* Br2Cl4K2Ti (I4/mmm): HSE06 calculated VBM–CBM gap 3.0 eV
* C13H11ClO4 (P-1): r2SCAN+rVV10 ΔHf -0.3 eV/atom